Calculations on AgCl₅CuTl₂ in No. 36 with DFT (r2SCAN) yield an average spin moment per Cu atom including induced moments of 0.60 Bohr magnetons.